We ran LAK on r2SCAN geometries on an O atom (bonded to 1 In, 1 Ga and 2 Zn; 3.21 Å from the defect) at an O vacancy holding one H (charge +1; as H on metal; the missing O was bonded to 3 Ga and 1 Zn; nearest metals Ga at 2.1 Å, Zn at 2.2 Å, Ga at 2.4 Å, Ga at 2.5 Å and Ga at 3.1 Å) in InGaZnO4 (amorphous, low density, 5.53 g/cm³) (remark: such values missed their lab check; a learned potential made the glass; the structure isn't a minimum in HSE06) and found that its oxygen-17 quadrupolar coupling C_Q is 2.00 MHz. We ran r2SCAN on an O atom (bonded to 1 In, 1 Ga and 2 Zn; 3.38 Å from the defect) at an O vacancy (charge 0; the missing O was bonded to 2 In and 1 Zn; nearest metals Zn at 1.7 Å, In at 1.9 Å, In at 2.1 Å, In at 3.3 Å and Zn at 3.5 Å) in amorphous oxide with a metal composition of In:Ga:Zn = 2:1:3 (remark: such values missed their lab check; a learned potential made the glass; it may ionize in a larger cell) and found that its oxygen-17 quadrupolar coupling C_Q is -1.60 MHz and its EFG asymmetry parameter η is 0.66. We ran r2SCAN on an O atom (bonded to 3 In and 1 Ga; 2.89 Å from the defect) at interstitial H (charge -1; as H on metal; nearest metals Zn at 1.8 Å, In at 1.8 Å, Ga at 2.3 Å, Zn at 2.6 Å and In at 3.5 Å) in amorphous oxide with a metal composition of In:Ga:Zn = 3:1:2 (remark: such values missed their lab check; a learned potential made the glass; usually not the lowest form at this charge; the sign means little, as η is near 1) and found that its oxygen-17 quadrupolar coupling C_Q is 1.92 MHz and its EFG asymmetry parameter η is 0.96. We ran HSE06 on r2SCAN geometries on an O atom (bonded to 1 In and 3 Zn at 1.99 to 2.22 Å) in amorphous oxide with a metal composition of In:Ga:Zn = 2:1:1 (melt-quench model no. 6, without defects) (remark: such values missed their lab check; a learned potential made the glass) and found that its oxygen-17 quadrupolar coupling C_Q is -1.90 MHz. We ran r2SCAN on an O atom (bonded to 4 In; 2.22 Å from the defect) at interstitial H (charge +1; as a hydroxyl; nearest metals In at 2.6 Å, Zn at 2.6 Å, In at 2.6 Å, In at 2.6 Å and In at 2.7 Å) in amorphous oxide with a metal composition of In:Ga:Zn = 5:1:3 (remark: such values missed their lab check; a learned potential made the glass) and found that its oxygen-17 quadrupolar coupling C_Q is 2.40 MHz and its EFG asymmetry parameter η is 0.82. We ran LAK on r2SCAN geometries on an O atom (bonded to 4 In; 3.10 Å from the defect) at an O vacancy holding two H (charge +2; as one H on metal and a hydroxyl; the missing O was bonded to 3 In; nearest metals In at 2.0 Å, In at 2.3 Å, In at 2.6 Å, In at 2.9 Å and In at 3.3 Å) in amorphous oxide with a metal composition of In:Ga:Zn = 5:1:6 (remark: such values missed their lab check; a learned potential made the glass) and found that its oxygen-17 quadrupolar coupling C_Q is 1.34 MHz. When an O atom (bonded to 2 In and 2 Zn; 3.90 Å from the defect) (the lower in coupling of 2 such) at an O vacancy holding one H (charge -1; as H on metal; the missing O was bonded to 1 In and 3 Zn; nearest metals In at 1.4 Å, Zn at 1.8 Å, Zn at 2.1 Å, Zn at 2.7 Å and Zn at 3.3 Å) in In-Zn-O in the amorphous phase (In:Zn at. ratio 1:3) is calculated with HSE06 on r2SCAN geometries (remark: such values missed their lab check; a learned potential made the glass; it may ionize in a larger cell; metals trap two of the electrons, and in HSE06 such forms are almost never as stable as charge +1; the sign means little, as η is near 1), the oxygen-17 quadrupolar coupling C_Q is -2.86 MHz.